Task: estimate the r²SCAN result for Sr3MgGeN4 [Pnna, orthorhombic] (calculated at 300 K).
Answer: frequency below which heat is carried (50%) 52 cm-1 and frequency below which heat is carried (90%) 177 cm-1

Q: What does r2SCAN+U give for MgCoF6 [R-3, rhombohedral] (calculated at 600 K)?
A: The frequency below which heat is carried (50%) is 72 cm-1 and the frequency below which heat is carried (90%) is 275 cm-1.

Q: What does r2SCAN+U give for Sr6MnIn(BO3)6 [P-1] (at 600 K)?
A: The frequency below which heat is carried (50%) is 59 cm-1 and the frequency below which heat is carried (90%) is 148 cm-1.

Task: estimate the r2SCAN+rVV10 result for BaIn2Te4 [Cccm] (at 300 K).
Answer: frequency below which heat is carried (50%) 27 cm-1 and frequency below which heat is carried (90%) 73 cm-1